Simulation summary

PBE0-D3(BJ) predicts that gaseous Fe(PF3)3 has a Fe-P internuclear separation (center-ligand) of 2.117 angstrom, an intrinsic atomic orbital charge on the central Fe of 0.20 e and a q_Bader(Fe), central atom of 0.35 e.
transition-state theory on rev-vdW-DF2//r2SCAN+rVV10 gives the reaction N-H* + Hf(NO3)4 → N-Hf(NO3)3* + HNO3 at a full inhibitor layer of acetic acid (bound by AcOH + NH2* → C2H3O2* + NH3; 4.3 per nm²) on non-crystalline Si₃N₄ with 4.3 surface NH₂ and 4.3 surface NH per square nanometer (10 Pa gas pressure, 1.16 nm² cell) (remark: not checked against measurements; from a constrained structure, not a true saddle; its edge-sharing tetrahedra may be unusually reactive; one patch of a glass that a learned potential made; the slab has a lower form; with estimated vibrations) a log₁₀ of the net reaction rate per surface site (s⁻¹) at 150 °C, side reactions ignored of -13.7, a log₁₀ of the net reaction rate per surface site (s⁻¹) at 250 °C, side reactions ignored of -11.7 and a log₁₀ of the net reaction rate per surface site (s⁻¹) at 350 °C, side reactions ignored of -10.4.
ωB97M-V/SMD//B3LYP-D4 gives the aqueous cleavage of the Ge-N bond of Ge(OH)3-NHGeH3 (a cluster model of germanium oxynitride) by OH⁻ (3 additional explicit water molecules, 1 M etchant, associative mechanism) (remark: this method missed its lab check) a relative electronic energy of intermediate 3 (adduct, separated reactants as zero) of -79.4 kJ mol⁻¹, a ΔE_elec of TS4 (Ge–N cleavage) vs. separated reactants of -68.9 kJ mol⁻¹ and a relative electronic energy of the product complex (separated reactants set to zero) of -90.6 kJ mol⁻¹.
transition-state theory on HSE06-D3(BJ)//r2SCAN+rVV10 predicts that the reaction O-H* + Mo(NtBu)2(NMe2)2 → O-Mo(NtBu)2(NMe2)* + HNMe2 (Mo(NtBu)2(NMe2)2 = bis(tert-butylimido)bis(dimethylamido)molybdenum) at a full inhibitor layer of aniline (bound by aniline + OH* → C6H6N* + H2O; 4.5 per nm²) on amorphous Al₂O₃ with 7.2 OH/nm² (10 Pa gas pressure, 1.11 nm² cell) (remark: not checked against measurements; a surface atom is drawn up, over an unknown barrier; crowded by its periodic images; from a constrained structure, not a true saddle; one patch of a glass that a learned potential made; the final products' energy is unknown; the slab has a lower form; with estimated vibrations) has a log₁₀ of the net reaction rate per surface site (s⁻¹) at 150 °C, side reactions ignored of -121.3, a log₁₀ of the net reaction rate per surface site (s⁻¹) at 250 °C, side reactions ignored of -99.2 and a log₁₀ of the net reaction rate per surface site (s⁻¹) at 350 °C, side reactions ignored of -84.2.
harmonic transition-state theory on RPBE//rev-vdW-DF2 gives the surface reaction CCCHCHCC* + O* ⟶ CCCHCCC* + OH* on the Mo(321) slab (remark: a much lower path may exist) a 200 °C forward rate constant per site at unit coverages, log10(k/s⁻¹) of -11.8, a 300 °C forward rate constant per site at unit coverages, log10(k/s⁻¹) of -7.5, a 400 °C forward rate constant per site at unit coverages, log10(k/s⁻¹) of -4.4 and a log₁₀(k_−1/s⁻¹), reverse step, per site with θ = 1 for each reacting adsorbate, T = 300 °C of -0.2.
DFT-PBEsol gives Re replacing Al (Re_Al) in AlN (q = +2, 2 unpaired spins) a Re self-force constant along the softest principal axis of 20.9 eV/Å², a middle eigenvalue of the on-site force-constant matrix of Re of 37.2 eV/Å² and an on-site force constant of Re along the stiffest direction of 37.2 eV/Å².
hybrid DFT (HSE06) predicts that Au replacing Zr (Au_Zr) in monoclinic ZrO₂ (P2₁/c) (chemical potentials referenced to the elemental phases) (remark: a hybrid suits this metal reservoir poorly; not checked against measurements) has an energy of defect formation with the Fermi level at the gap centre of 11.78 eV, a defect charge state q (E_F at midgap) of -1 e, a defect formation energy ΔH_D,q (q = +1, E_F = E_V) of 11.67 eV, a defect formation energy ΔH_D,q (q = -1, E_F = E_V) of 14.41 eV, a defect formation energy ΔH_D,q (q = -2, E_F = E_V) of 17.72 eV and a defect formation energy ΔH_D,q (q = -3, E_F = E_V) of 21.11 eV.
HSE06 ΔSCF on r2SCAN+rVV10 geometries predicts that a C atom (bonded to 3 C and Hf; one of 2 alike) of intact adsorbed Hf(MeCp)2Me(OMe) on dried amorphous SiO₂ substrate with exposed, strained silicon sites and 1.4 × 10¹⁴ free OH groups per cm² (surface coverage 0.69 nm⁻²) (remark: its lab check passed, but had no case like this; one small patch, and a learned potential made the glass; the surface is metastable, as it has a lower form) has a C 1s BE (vs. E_vac of the adsorbate-free surface, one-point calibration to experiment) of 289.82 eV.
LAK on r2SCAN geometries predicts that the P63mc phase of ZnO incorporating 2.6×10²¹ Mo atoms per cm³ in place of 6.25% of its Zn atoms (periodic neutral impurities, r2SCAN lattice of the undoped host, spin-orbit coupling neglected) (remark: not checked against measurements) has a calculated mean energy of the majority-spin Mo d level in the gap (above the valence band edge) of 1.20 eV, a calculated bottom of the majority-spin Mo d level in the gap (above the valence band edge) of 1.12 eV, a calculated top of the majority-spin Mo d level in the gap (above the valence band edge) of 1.31 eV, a filling of the majority-spin Mo d level in the gap of 100 % and a share on Mo of the majority-spin Mo d level in the gap of 73 %.
optB88-vdW//rev-vdW-DF2 gives conversion of the ring species cyclo[C(CHCH₂)CHCHCHCH]* to cyclo[C(CHCH)CHCHCHCH]* with release of H* onto Al/Co-terminated CoAl(110) (remark: the same calculation in rev-vdW-DF2 missed its lab check) an E_TS − E_IS, with the adsorbed reactant as initial state of 0.47 eV.
hybrid DFT (HSE06) gives Pca2₁ ZrO₂ with 12.5% Ti on the cation sites (0 GPa, Zr₂₈Ti₄O₆₄ quasirandom supercell, single configuration, single domain, 1-axis on the long axis, 3-axis on the polarization vector as defined from cubic fluorite) (remark: not checked against measurements) a C11 of 175 GPa, a C22 of 359 GPa, a C33 of 359 GPa, a C23 of 104 GPa, a C13 of 25 GPa and a C12 of 59 GPa.
HISS predicts that an O vacancy next to Sn replacing In (V_O–Sn_In) in monoclinic ZnGaInO₄ (P2/m) (ordered cations, In-site coordination 6 O (2.19 Å mean) and O-site coordination 3 In + 1 Zn (2.12 Å mean), magnetic moment 1 μB at charge +2 and 0 μB at charge +1) (remark: one charge is never the lowest (negative U); the pair isn't bound at some charges) has a ΔQ (+2/+1) of 3.64 amu^½ Å and a largest single-atom relaxation between charge states +2 and +1 of 0.23 angstrom.
B2GP-PLYP-D3(BJ)//ωB97X-D3(BJ) predicts that the gas-phase dissociative ionization e⁻ + Ta(NtBu)H3 → Ta(NtBu)H2⁺ + H + 2 e⁻ (remark: not checked against measurements) has a thermochemical reaction threshold ΔE(0 K) of 10.19 eV.
hybrid DFT (HSE06) gives an O vacancy holding two H in amorphous Ga-Zn oxide (Ga:Zn = 2:1) (remark: a learned potential made the glass; not checked against measurements) a std. dev. of the lowest single-hop energy barrier over sites, H migration among metal sites, charge state 0 of 0.29 eV, a standard deviation across sites of the lowest single-step barrier for H₂ formation from two metal-bound H atoms in charge state 0 of 0.28 eV and a σ over sites of the lowest single-hop ΔE‡ for 2 M–H → M–H + OH at q = 0 of 0.41 eV.
optB88-vdW//r2SCAN+rVV10 gives the reaction C4H10N* + H2O → BuNH2 + OH* at a full inhibitor layer of butylamine (bound by BuNH2 + OH* → C4H10N* + H2O; 4.2 per nm²) on amorphous HfO₂ with 6.7 OH/nm² (surface cell area 1.19 nm²) (remark: r2SCAN+rVV10 missed its lab check on layers' densities and losses; a higher saddle may lie on the way; a lower path may exist; an unconfirmed saddle; one patch of a glass that a learned potential made) an E_a from the adsorbed state of 0.96 eV and an E_TS − E(separated reactants) of 0.16 eV.
RPBE//rev-vdW-DF2 predicts that the surface reaction SiFI₂* → SiI₂* + F* on the Ni-terminated δ-Ni₂Si(100) surface (axes b < a < c) (remark: not checked against measurements; a bond is so stretched that an adsorbate may be little more than its pieces) has an energy change of the surface reaction, each species adsorbed on its own of 0.73 eV.